DFT results

Calculations on a N–H defect pair (N_i–H_i) in Si-I (charge 0, C1 symmetry, local vibrational mode: the 2nd highest of 4, a bend or wag of H across its bond to N) with DFT (r2SCAN) (remark: the structure may be metastable in r2SCAN) yield a harmonic vibrational wavenumber of 1252 cm⁻¹, a harmonic vibrational frequency (64-site supercell, single k-point) of 1241 cm⁻¹ and a ν̃_harm (¹⁴N → ¹⁵N at the defect's N) of 1247 cm⁻¹.